Calculated properties

A Cl atom (bonded to Hf, and to Zn of the surface; one of 4 alike) of intact adsorbed HfCl4 on clean wurtzite ZnO(10-10) (coverage 0.75 × 10¹⁴ cm⁻²) was studied in HSE06 ΔSCF on r²SCAN+rVV10 geometries (remark: its lab check passed, but had no case like this), where its core-level Cl 2p3/2 binding energy (from the vacuum level of the adsorbate-free surface, calibrated to one measured line) equals 204.37 eV.
A Cl atom (in Cl3Ti; bonded to Ti, and to 2 Zr of the surface) of the adsorbed product of the step TiCl3* → TiCl2* + Cl* (earlier: TiCl4 dissociates at its bond to Cl) on bare m-ZrO₂(-111) surface (coverage 0.75 × 10¹⁴ cm⁻²) was studied in HSE06 ΔSCF on r²SCAN+rVV10 geometries (remark: its lab check passed, but had no case like this; the product may have lower forms), where its core-level Cl 2p3/2 binding energy (from the vacuum level of the adsorbate-free surface, calibrated to one measured line) equals 203.58 eV.